Rb3SbSe4(010) surface in Pnma | r2SCAN+rVV10 | ionisation energy 4.39 eV
Ca4MnO5 in R-3m, temperature: 300, grain: 50 | r2SCAN meta-GGA (remark: without scattering by spins) | maximum directional lattice thermal conductivity at 300 K from the Boltzmann transport equation with r2SCAN 6.45 W m⁻¹ K⁻¹ | lattice contribution to the thermal conductivity at 300 K (directional average, single isotope per element, r2SCAN + BTE) 5.52 W m⁻¹ K⁻¹ | lattice contribution to the thermal conductivity along a at 300 K (Boltzmann transport, r2SCAN functional) 6.45 W m⁻¹ K⁻¹ | lattice thermal conductivity along the b axis at 300 K (BTE, r2SCAN) 6.45 W m⁻¹ K⁻¹ | lattice thermal conductivity along [001] at 300 K obtained by solving the BTE with r2SCAN force constants 3.46 W m⁻¹ K⁻¹
CaYZn4 in Immm | r2SCAN meta-GGA | volume per atom 20.5 Å^3/atom
full-Heusler Ru2VSi | r2SCAN meta-GGA | volume per atom 12.8 Å^3/atom
Mg3NiO4 in Pm-3m | the RPA on the spins' coupling (on r2SCAN+U's orbitals) | RPA ferromagnetic stabilization energy -135 meV per magnetic atom | RPA superexchange coupling across one anion -22.5 meV
Na4IrO5 in I4 | r2SCAN meta-GGA | modulus of elasticity in shear 34 GPa | Young's modulus E 83 GPa
ZnInPS in R3m | HSE06+D3 | volume per atom 22.2 Å^3/atom
BiInS3 in P21/m | vdW-DF-cx | magnetic moment 0.00 μB/atom
V2As24O41(110) surface in P222 | r2SCAN meta-GGA (remark: perhaps lowered by a distortion) | surface energy 0.03 J/m2
Mo2CrIr5 in Amm2 | r2SCAN meta-GGA | modulus of elasticity in shear 185 GPa | Young's modulus E 464 GPa
calcium ferrite-type strontium indate | r2SCAN meta-GGA | lattice contribution to the thermal conductivity along a at 300 K (Boltzmann transport, r2SCAN functional) 5.62 W m⁻¹ K⁻¹ | lattice thermal conductivity along the b axis at 300 K (BTE, r2SCAN) 10.52 W m⁻¹ K⁻¹ | lattice thermal conductivity along [001] at 300 K obtained by solving the BTE with r2SCAN force constants 5.20 W m⁻¹ K⁻¹ | Λ at κ_cum/κL = 0.5 (r2SCAN phonon BTE, 300 K) 33.8 nm | lattice contribution to the thermal conductivity at 300 K (directional average, single isotope per element, r2SCAN + BTE) 7.14 W m⁻¹ K⁻¹ | four-phonon (4ph) share of scattering among the phonons responsible for heat transport at 300 K from the Peierls–Boltzmann equation in r2SCAN 4.4 %
Cu2ZnO4 in I41/amd, carriers: electrons, per-atom: 0.05 | DFT (PBEsol) | superconducting critical temperature Tc with 0.05 extra electrons per atom 0.0 K | superconducting transition temperature from anisotropic theory with 0.05 added electrons per atom 0.2 K | electron-phonon coupling strength with 0.05 extra electrons per atom 0.28 | logarithmic average phonon frequency ω_log at a doping of 0.05 electrons per atom 30.2 meV